Relaxed structures from a DFT study of randomly placed Ni atoms on Rh sites in RhAl (Pm-3m); 2.8 per 100 lattice sites, or 6% of the Rh sites

They can include metastable forms, forms that only their symmetry keeps from distorting, and reference structures, such as a clean host or a free molecule. Many lattices were held, and may come from another functional. Learned potentials proposed many of the starting structures, and made any amorphous part.

A periodic cell (106 Al, 6 Ni and 100 Rh atoms), relaxed in PBEsol with the lattice free:
212
Lattice="-0.0024 -11.8748 5.93 2.9762 -5.9484 -11.8832 14.8378 2.9703 2.9619" pbc="T T T"
Al 4.449 -7.455 -10.375
Al 10.372 -4.483 -10.382
Rh 2.99 -11.876 -8.902
Ni 2.988 -8.915 -8.899
Rh 5.948 -8.915 -8.909
Rh 2.967 -5.955 -8.908
Rh 5.94 -5.953 -8.91
Ni 8.903 -5.949 -8.892
Rh 11.874 -5.946 -8.918
Al 4.482 -13.356 -7.414
Al 4.492 -10.377 -7.4
Al 7.376 -10.394 -7.388
Al 10.386 -10.397 -7.433
Al 4.462 -7.463 -7.428
Al 7.419 -7.43 -7.428
Al 10.372 -7.414 -7.445
Al 13.364 -7.427 -7.434
Al 4.459 -4.461 -7.43
Al 7.438 -4.477 -7.445
Al 10.372 -4.478 -7.445
Al 13.362 -4.464 -7.432
Al 16.352 -4.483 -7.414
Rh 2.979 -14.853 -5.951
Rh 5.947 -14.875 -5.952
Rh 2.986 -11.874 -5.953
Ni 5.938 -11.92 -5.958
Rh 8.897 -11.882 -5.954
Rh 11.88 -11.884 -5.953
Rh 2.975 -8.913 -5.951
Ni 5.937 -8.868 -5.959
Rh 8.898 -8.914 -5.955
Rh 11.882 -8.912 -5.955
Rh 14.859 -8.907 -5.953
Rh 2.976 -5.951 -5.953
Rh 5.947 -5.932 -5.952
Rh 11.866 -5.943 -5.953
Rh 8.904 -2.975 -5.95
Rh 8.903 -5.945 -5.948
Rh 14.849 -5.941 -5.945
Rh 2.972 -2.979 -5.945
Rh 5.94 -2.959 -5.943
Rh 11.876 -2.978 -5.947
Rh 14.846 -2.982 -5.947
Al 4.46 -16.346 -4.466
Al 4.479 -13.355 -4.49
Al 7.404 -13.356 -4.492
Al 10.384 -13.369 -4.473
Al 13.359 -13.374 -4.473
Al 4.503 -10.392 -4.52
Al 7.373 -10.394 -4.52
Al 10.383 -10.396 -4.474
Al 13.362 -10.396 -4.472
Al 16.337 -10.395 -4.47
Al 4.475 -7.445 -4.489
Al 7.4 -7.443 -4.488
Al 10.384 -7.427 -4.469
Al 13.36 -7.425 -4.469
Al 16.353 -7.408 -4.482
Al 1.475 -4.479 -4.482
Al 4.457 -4.459 -4.466
Al 7.418 -4.457 -4.464
Al 10.385 -4.458 -4.464
Al 16.333 -4.464 -4.466
Al 13.375 -4.443 -4.451
Al 10.388 -1.491 -4.462
Al 16.316 -1.511 -4.452
Al 7.439 -16.363 -4.45
Al 13.378 -1.512 -4.449
Rh 5.945 -14.857 -2.987
Rh 8.903 -14.855 -2.988
Rh 11.869 -14.859 -2.987
Rh 14.847 -14.859 -2.994
Rh 2.975 -14.846 -2.986
Rh 2.982 -11.875 -2.991
Rh 5.939 -11.88 -3.005
Rh 8.896 -11.873 -2.994
Rh 11.872 -11.884 -2.988
Rh 14.845 -11.887 -2.987
Rh 2.977 -8.91 -2.982
Rh 5.936 -8.919 -2.989
Rh 8.894 -8.91 -2.992
Rh 11.868 -8.911 -2.985
Rh 14.841 -8.918 -2.988
Rh 5.935 -5.95 -2.98
Rh 2.97 -5.942 -2.989
Rh 8.899 -5.94 -2.974
Rh 11.873 -5.937 -2.984
Rh 14.839 -5.94 -2.989
Rh 2.973 -2.971 -2.98
Rh 5.931 -2.967 -2.973
Rh 8.889 -2.965 -2.978
Rh 11.873 -2.973 -2.98
Ni 14.85 -2.98 -2.989
Al 4.458 -13.363 -1.504
Al 7.418 -13.361 -1.505
Al 10.384 -13.366 -1.503
Al 13.36 -13.373 -1.503
Al 16.33 -13.372 -1.502
Al 1.494 -10.392 -1.498
Al 4.458 -10.394 -1.503
Al 7.415 -10.395 -1.504
Al 10.383 -10.397 -1.502
Al 13.36 -10.398 -1.504
Al 16.333 -10.394 -1.507
Al 1.492 -7.424 -1.493
Al 4.453 -7.429 -1.496
Al 7.416 -7.43 -1.497
Al 10.383 -7.426 -1.5
Al 13.359 -7.424 -1.504
Al 16.334 -7.424 -1.509
Al 1.49 -4.455 -1.49
Al 4.45 -4.454 -1.491
Al 7.415 -4.453 -1.491
Al 10.383 -4.453 -1.496
Al 13.377 -4.439 -1.518
Al 16.315 -4.443 -1.523
Al 1.489 -1.492 -1.486
Al 4.467 -1.472 -1.502
Al 7.398 -1.468 -1.505
Al 10.385 -1.487 -1.493
Al 13.379 -1.507 -1.517
Rh 2.976 -11.879 -0.011
Rh 5.936 -11.873 -0.01
Rh 8.898 -11.879 -0.013
Rh 11.874 -11.884 -0.016
Rh 14.843 -11.887 -0.018
Rh 2.973 -8.911 -0.001
Rh 5.934 -8.911 0.001
Rh 8.9 -8.911 -0.012
Rh 11.872 -8.911 -0.018
Rh 14.845 -8.91 -0.019
Rh 2.969 -5.939 -0.008
Rh 5.934 -5.938 -0.004
Rh 8.901 -5.939 -0.004
Rh 11.874 -5.938 -0.016
Rh 14.845 -5.936 -0.022
Rh 2.971 -2.972 -0.004
Rh 5.934 -2.961 -0.001
Rh 8.898 -2.964 -0.006
Rh 11.877 -2.97 -0.014
Rh 14.844 -2.972 -0.016
Rh 0.004 -0.008 0.007
Rh 2.976 -0.019 0.005
Rh 5.934 -0.003 0.004
Rh 8.891 -0.001 -0.003
Rh 11.871 -0.005 -0.009
Rh 14.843 -0.01 -0.024
Al 1.487 -13.366 1.47
Al 4.469 -13.347 1.485
Al 7.399 -13.345 1.485
Al 1.488 -10.394 1.478
Al 4.47 -10.411 1.493
Al 7.398 -10.411 1.491
Al 10.386 -10.397 1.471
Al 13.36 -10.397 1.467
Al 16.332 -10.394 1.462
Al 1.489 -7.419 1.487
Al 4.449 -7.421 1.486
Al 7.412 -7.424 1.482
Al 10.386 -7.424 1.472
Al 13.358 -7.421 1.467
Al 13.36 -4.45 1.473
Al 1.475 -4.432 1.508
Al 4.448 -4.448 1.488
Al 7.412 -4.448 1.484
Al 10.387 -4.449 1.475
Al 4.465 -1.471 1.507
Al 7.396 -1.468 1.503
Al 10.388 -1.483 1.478
Al 13.362 -1.485 1.476
Al 10.387 1.48 1.479
Al 13.359 1.479 1.476
Ni 5.933 -11.881 2.947
Rh 14.847 -11.884 2.942
Rh 14.843 -8.9 2.95
Rh 2.974 -11.88 2.961
Rh 8.897 -11.878 2.956
Rh 11.882 -11.884 2.95
Rh 2.973 -8.911 2.968
Rh 5.931 -8.914 2.97
Rh 8.896 -8.913 2.958
Rh 11.871 -8.91 2.953
Rh 2.964 -5.927 2.977
Rh 5.924 -5.933 2.973
Rh 8.899 -5.936 2.964
Rh 11.871 -5.936 2.957
Rh 14.842 -5.931 2.954
Rh 5.935 -2.96 2.974
Rh 8.902 -2.961 2.964
Rh 11.876 -2.965 2.962
Rh 14.843 -2.961 2.973
Rh 11.884 -0.001 2.969
Rh 14.847 -0.001 2.965
Al 1.488 -10.399 4.45
Al 4.466 -10.416 4.433
Al 7.395 -10.412 4.429
Al 10.383 -10.397 4.44
Al 13.357 -10.397 4.433
Al 7.409 -7.423 4.449
Al 10.383 -7.424 4.443
Al 13.357 -7.421 4.44
Al 10.388 -4.448 4.446
Al 13.363 -4.447 4.449
Al 4.429 -7.41 4.468
Al 13.381 -1.462 4.47
Rh 5.927 -8.916 5.933
Rh 8.893 -8.911 5.928
Rh 11.865 -8.909 5.92
Rh 14.834 -8.915 5.923
Rh 11.875 -5.935 5.928
Rh 14.845 -5.943 5.928
Al 13.356 -7.424 7.41

A periodic cell (106 Al, 6 Ni and 100 Rh atoms), relaxed in PBEsol with the lattice free:
212
Lattice="-2.9748 11.8786 5.9299 2.9772 -5.9474 11.8773 14.8374 2.9582 0.0045" pbc="T T T"
Al 1.485 1.486 1.48
Al 4.448 1.486 1.481
Al 7.414 1.479 1.484
Al 10.403 1.455 1.502
Al 10.388 4.443 1.49
Al 13.357 4.442 1.489
Al 7.4 4.461 1.5
Rh 2.962 -0.004 2.963
Rh 5.928 -0.011 2.97
Rh 14.834 2.94 2.967
Rh 0.005 2.971 2.965
Rh 2.969 2.975 2.971
Rh 5.936 2.967 2.976
Rh 8.903 2.958 2.971
Rh 11.872 2.951 2.969
Ni -0.024 5.938 2.968
Rh 2.963 5.931 2.965
Ni 5.952 5.93 2.967
Rh 8.904 5.929 2.972
Rh 11.88 5.94 2.971
Al 1.485 -1.493 4.449
Al 13.34 1.447 4.436
Al 1.485 1.481 4.447
Al 10.404 1.45 4.437
Al 10.39 4.442 4.449
Al 13.355 4.439 4.449
Al 1.466 4.472 4.431
Al 4.467 4.468 4.432
Al 7.405 4.462 4.435
Al -1.492 7.426 4.449
Al 1.463 7.403 4.429
Al 4.465 7.4 4.43
Al 7.402 7.402 4.434
Al 13.365 7.433 4.436
Al 4.457 -1.494 4.454
Al 4.452 1.478 4.452
Al 7.419 1.472 4.455
Al 10.385 7.418 4.452
Al 7.412 10.389 4.45
Al 10.396 10.403 4.469
Rh 2.972 -0.007 5.934
Rh 5.941 -0.014 5.947
Rh 8.907 -0.019 5.939
Rh 11.873 -0.017 5.941
Rh 14.838 -0.016 5.946
Rh 11.871 2.947 5.935
Rh 0.001 2.973 5.927
Rh 2.968 2.969 5.937
Rh 5.936 2.966 5.938
Rh 8.905 2.956 5.936
Rh 14.838 2.954 5.937
Rh -0.007 5.942 5.927
Rh 2.965 5.935 5.925
Rh 5.935 5.932 5.932
Rh 8.9 5.932 5.934
Rh 11.871 5.923 5.935
Rh -0.007 8.904 5.925
Rh 2.97 8.903 5.924
Rh 5.939 8.899 5.926
Rh 8.906 8.91 5.938
Rh 11.869 8.905 5.934
Rh -2.974 11.876 5.931
Rh -0.01 11.88 5.921
Rh 2.953 11.885 5.923
Rh 5.921 11.873 5.935
Rh 8.898 11.87 5.935
Ni 11.863 11.865 5.94
Al 1.486 -1.493 7.423
Al 4.471 -1.512 7.443
Al 10.377 -1.516 7.444
Al 1.487 1.48 7.415
Al 4.456 1.475 7.422
Al 7.422 1.467 7.424
Al 10.385 1.464 7.424
Al 13.353 1.465 7.426
Al 7.419 4.446 7.42
Al 10.386 4.441 7.418
Al 13.354 4.439 7.418
Al 1.483 4.455 7.414
Al 4.452 4.451 7.418
Al 1.482 7.422 7.411
Al 4.452 7.42 7.412
Al 7.418 7.419 7.417
Al 10.385 7.417 7.417
Al 13.352 7.417 7.417
Al -1.506 10.373 7.394
Al 1.479 10.389 7.407
Al 4.445 10.389 7.41
Al 7.432 10.406 7.431
Al 10.383 10.418 7.416
Al 13.334 10.4 7.402
Al 10.384 13.314 7.416
Al 7.426 -1.542 7.471
Rh 2.96 -2.977 8.91
Ni 5.904 -2.972 8.911
Ni 8.948 -2.979 8.914
Rh 2.973 -0.008 8.9
Rh 5.943 -0.017 8.91
Rh 8.901 -0.024 8.902
Rh 11.868 -0.017 8.919
Rh 14.832 -0.016 8.918
Rh 0.002 2.967 8.897
Rh 2.97 2.964 8.908
Rh 5.937 2.965 8.908
Rh 8.903 2.958 8.91
Rh 11.87 2.955 8.908
Rh 14.84 2.956 8.909
Rh -0.002 5.938 8.905
Rh 2.969 5.934 8.903
Rh 5.935 5.936 8.912
Rh 8.902 5.927 8.906
Rh 11.87 5.928 8.905
Rh 0.003 8.906 8.894
Rh 2.969 8.9 8.896
Rh 5.938 8.909 8.895
Rh 8.903 8.907 8.901
Rh 11.865 8.904 8.9
Rh 5.931 11.871 8.899
Ni 8.905 11.867 8.894
Rh 11.869 11.861 8.901
Al 7.425 -1.543 10.35
Al 4.474 -4.441 10.38
Al 1.49 -1.491 10.392
Al 4.472 -1.511 10.377
Al 10.377 -1.519 10.379
Al 13.361 -1.504 10.4
Al 16.332 -1.503 10.4
Al 1.49 1.477 10.391
Al 4.459 1.47 10.393
Al 7.421 1.463 10.392
Al 10.385 1.462 10.394
Al 13.355 1.465 10.398
Al 4.454 4.449 10.398
Al 7.416 4.445 10.397
Al 10.385 4.44 10.393
Al 13.357 4.438 10.393
Al 1.486 4.453 10.392
Al 1.486 7.423 10.389
Al 4.453 7.424 10.394
Al 7.416 7.421 10.391
Al 10.383 7.417 10.387
Al 13.356 7.413 10.391
Al 4.449 10.382 10.388
Al 7.431 10.4 10.37
Al 10.367 10.401 10.369
Al 13.351 10.383 10.387
Rh 2.977 -2.966 11.88
Rh 5.947 -2.976 11.874
Rh 8.907 -2.979 11.877
Rh 11.878 -2.985 11.883
Rh 14.852 -2.998 11.888
Rh 2.974 -0.005 11.879
Rh 5.942 -0.019 11.878
Rh 8.905 -0.022 11.873
Rh 11.872 -0.018 11.887
Rh 14.846 -0.018 11.886
Rh 2.971 2.961 11.881
Rh 5.937 2.956 11.88
Rh 8.904 2.951 11.88
Rh 11.871 2.953 11.879
Rh 14.846 2.953 11.884
Rh 0.003 5.937 11.878
Rh 2.972 5.941 11.881
Rh 5.934 5.939 11.887
Rh 8.902 5.928 11.877
Rh 11.871 5.925 11.869
Rh 14.842 5.922 11.871
Rh -0.001 8.905 11.871
Rh 2.969 8.903 11.879
Rh 5.932 8.901 11.878
Rh 8.9 8.901 11.871
Rh 11.868 8.896 11.871
Al 4.445 -1.477 13.376
Al 7.444 -1.482 13.376
Al 7.439 1.447 13.377
Al 10.373 1.448 13.379
Al 1.503 1.461 13.377
Al 4.44 1.452 13.378
Al 13.358 1.468 13.368
Al 16.345 1.486 13.384
Al 4.453 4.449 13.367
Al 7.416 4.444 13.365
Al 10.386 4.44 13.364
Al 13.357 4.438 13.365
Al 1.491 4.451 13.363
Al 1.5 7.438 13.379
Al 7.404 7.436 13.379
Al 10.389 7.414 13.361
Al 13.36 7.409 13.362
Al 4.452 7.466 13.407
Al 10.384 10.379 13.36
Al 13.352 10.378 13.363
Rh 5.936 2.944 14.839
Rh 2.967 2.951 14.846
Rh 8.9 2.951 14.84
Rh 11.865 2.951 14.848
Rh 0.011 5.931 14.847
Rh 2.974 5.946 14.844
Rh 5.933 5.938 14.845
Rh 8.903 5.935 14.843
Rh 11.878 5.923 14.84
Rh 14.845 5.92 14.849
Rh 8.917 8.899 14.842
Rh 11.886 8.891 14.848
Rh 14.841 2.961 14.851
Al 1.474 4.431 16.34
Al 4.454 4.446 16.32
Al 7.419 4.443 16.323
Al 7.406 7.433 16.31
Al 10.391 7.409 16.329
Al 13.377 7.386 16.347
Al 4.45 7.465 16.281

A periodic cell (106 Al, 6 Ni and 100 Rh atoms), relaxed in PBEsol with the lattice free:
212
Lattice="0.0013 -5.9458 11.8955 -8.889 8.903 5.9389 -11.8624 -8.9117 -2.9718" pbc="T T T"
Al -13.339 -7.425 -1.491
Al -10.359 -7.407 -1.51
Rh -11.86 -8.911 0.004
Rh -14.821 -5.945 0.003
Rh -11.855 -5.944 -0.004
Rh -8.898 -5.943 0.001
Rh -8.896 -2.98 0.003
Rh -5.934 -2.973 -0.003
Al -13.341 -7.431 1.493
Al -10.379 -7.43 1.495
Al -16.303 -4.462 1.488
Al -13.34 -4.46 1.489
Al -10.379 -4.463 1.49
Al -7.417 -4.462 1.492
Al -4.451 -4.455 1.489
Al -13.343 -1.491 1.482
Al -10.378 -1.495 1.484
Al -7.412 -1.494 1.488
Al -4.445 -1.489 1.485
Al -1.48 -1.483 1.486
Al -4.442 1.482 1.484
Rh -11.86 -11.88 2.985
Rh -11.864 -8.918 2.988
Rh -8.898 -8.914 2.987
Rh -14.82 -5.939 2.981
Rh -11.86 -5.947 2.983
Rh -8.9 -5.948 2.993
Rh -5.932 -5.943 2.98
Rh -17.786 -2.983 2.965
Rh -14.821 -2.969 2.978
Rh -11.86 -2.977 2.973
Rh -8.9 -2.977 2.982
Rh -5.926 -2.975 2.98
Rh -2.965 -2.97 2.976
Rh -17.788 -0.007 2.961
Rh -14.832 -0.002 2.966
Rh -11.861 -0.011 2.974
Rh -8.896 -0.009 2.974
Rh -5.924 -0.013 2.975
Rh -2.96 -0.007 2.968
Rh -8.886 2.965 2.969
Rh -5.924 2.957 2.968
Al -16.328 1.495 4.431
Al -13.344 4.447 4.448
Al -13.375 -10.402 4.467
Al -10.358 -10.385 4.486
Al -13.359 -7.455 4.484
Al -10.362 -7.451 4.489
Al -7.432 -7.445 4.485
Al -16.303 -4.461 4.459
Al -7.414 -4.458 4.468
Al -13.324 -4.446 4.481
Al -10.399 -4.447 4.484
Al -4.427 -4.439 4.484
Al -19.268 -1.49 4.454
Al -16.307 -1.489 4.455
Al -13.328 -1.507 4.475
Al -10.397 -1.51 4.478
Al -7.41 -1.493 4.465
Al -4.422 -1.507 4.483
Al -1.497 -1.503 4.486
Al -13.345 1.48 4.453
Al -10.377 1.478 4.458
Al -7.406 1.474 4.459
Al -4.438 1.477 4.462
Al -7.403 4.449 4.455
Al -10.373 4.452 4.453
Rh -11.853 -11.885 5.949
Ni -14.838 -8.925 5.941
Rh -11.857 -8.932 5.946
Rh -11.862 -5.958 5.947
Rh -14.819 -5.945 5.946
Rh -5.929 -5.942 5.949
Rh -17.796 -2.975 5.94
Rh -14.822 -2.967 5.946
Ni -11.867 -2.978 5.946
Rh -8.905 -2.967 5.948
Rh -5.913 -2.972 5.95
Rh -17.787 -0.002 5.94
Rh -14.823 -0.003 5.94
Rh -11.86 -0.006 5.943
Rh -8.896 -0.006 5.945
Rh -2.959 -0.004 5.947
Rh -14.829 2.963 5.936
Rh -11.859 2.974 5.944
Rh -8.89 2.964 5.943
Rh -5.923 2.957 5.943
Rh -11.855 5.939 5.93
Rh -8.887 5.938 5.938
Ni -8.879 -8.902 5.956
Rh -8.898 -5.94 5.953
Ni -2.955 -2.967 5.956
Rh -5.917 -0.012 5.95
Al -13.358 -10.387 7.412
Al -10.34 -10.403 7.428
Al -16.285 -7.452 7.411
Al -13.359 -7.457 7.409
Al -10.36 -7.454 7.41
Al -7.433 -7.446 7.416
Al -4.449 -7.431 7.432
Al -16.304 -4.463 7.431
Al -7.412 -4.457 7.43
Al -13.325 -4.449 7.412
Al -10.398 -4.447 7.411
Al -4.424 -4.439 7.417
Al -1.496 -4.436 7.421
Al -19.269 -1.494 7.435
Al -16.306 -1.493 7.431
Al -13.328 -1.51 7.413
Al -10.398 -1.509 7.412
Al -7.409 -1.492 7.431
Al -4.404 -1.491 7.434
Al -16.307 1.477 7.432
Al -13.343 1.478 7.43
Al -10.378 1.479 7.431
Al -7.408 1.476 7.432
Al -4.42 1.459 7.45
Al -7.406 4.449 7.43
Al -10.374 4.452 7.429
Rh -11.852 -11.886 8.914
Ni -8.897 -11.888 8.905
Rh -14.823 -8.918 8.918
Rh -11.854 -8.923 8.902
Rh -8.896 -8.916 8.916
Rh -5.942 -8.921 8.916
Rh -17.784 -5.951 8.918
Rh -14.826 -5.953 8.915
Rh -11.861 -5.951 8.909
Rh -8.899 -5.939 8.914
Rh -5.933 -5.946 8.914
Rh -2.97 -5.949 8.914
Rh -17.778 -2.98 8.914
Rh -14.819 -2.982 8.918
Rh -11.858 -2.979 8.916
Rh -8.896 -2.973 8.913
Rh -5.918 -2.971 8.913
Rh -2.957 -2.976 8.922
Rh -14.827 -0.013 8.919
Rh -11.863 -0.011 8.912
Rh -8.902 -0.007 8.915
Rh -5.924 -0.008 8.916
Rh -11.855 2.967 8.921
Rh -8.891 2.967 8.92
Rh -5.92 2.96 8.911
Rh -8.896 5.934 8.919
Al -13.338 -10.404 10.4
Al -10.357 -10.422 10.38
Al -7.438 -10.422 10.384
Al -16.321 -7.418 10.422
Al -13.34 -7.437 10.4
Al -10.376 -7.438 10.397
Al -7.416 -7.434 10.4
Al -4.449 -7.432 10.401
Al -19.246 -4.48 10.422
Al -16.324 -4.483 10.42
Al -13.343 -4.468 10.402
Al -10.378 -4.467 10.399
Al -7.41 -4.462 10.399
Al -4.443 -4.46 10.401
Al -1.477 -4.456 10.402
Al -16.323 -1.481 10.423
Al -13.343 -1.499 10.405
Al -10.375 -1.495 10.403
Al -7.407 -1.49 10.4
Al -4.423 -1.473 10.384
Al -13.339 1.473 10.405
Al -10.373 1.477 10.404
Al -7.406 1.478 10.402
Al -10.388 4.469 10.427
Al -7.405 4.451 10.407
Rh -14.825 -8.918 11.901
Rh -11.856 -8.924 11.88
Ni -17.785 -5.964 11.893
Rh -11.852 -5.953 11.891
Rh -8.89 -5.954 11.892
Rh -14.83 -5.948 11.891
Rh -5.926 -5.948 11.891
Rh -2.959 -5.943 11.888
Rh -17.785 -2.982 11.881
Rh -14.837 -2.983 11.892
Rh -11.861 -2.989 11.897
Rh -8.892 -2.981 11.889
Rh -5.927 -2.975 11.887
Rh -2.967 -2.972 11.897
Rh -14.824 -0.014 11.891
Rh -11.847 -0.02 11.886
Rh -8.881 -0.006 11.892
Rh -5.919 -0.002 11.89
Rh -11.852 2.962 11.888
Rh -8.887 2.967 11.893
Al -16.322 -7.419 13.362
Al -19.23 -4.463 13.369
Al -16.345 -4.466 13.372
Al -13.345 -4.468 13.377
Al -10.374 -4.469 13.379
Al -7.406 -4.468 13.379
Al -16.343 -1.501 13.37
Al -13.343 -1.501 13.374
Al -10.371 -1.496 13.376
Al -7.403 -1.493 13.376
Al -4.441 -1.492 13.378
Al -10.369 1.478 13.375
Al -7.385 1.496 13.394
Rh -20.738 -5.949 14.857
Rh -14.833 -2.984 14.856
Rh -11.851 -2.985 14.868
Rh -11.856 -0.016 14.856
Rh -8.883 -0.007 14.862
Rh -5.922 -0.011 14.864
Rh -8.881 2.964 14.86
Al -10.369 1.478 16.342
Al -7.385 1.495 16.329
